Calculated properties

Crystal & Space group & Functional & Result \\
\hline
monoclinic CuSi$_{2}$O$_{5}$ & #12 & r2SCAN+U+rVV10 & bulk modulus K 31 GPa \\
rhombohedral aluminum ruthenium vanadium oxide Al$_{2}$RuVO$_{6}$ & #146 & r2SCAN+U & mass per unit volume 5.27 g/cm³; energy relative to competing phases 138 meV/atom \\